Simulation summary

At the DFT-HSE06 level, FeInGa2 (P21/c) shows a calculated band-gap energy of 0.8 eV.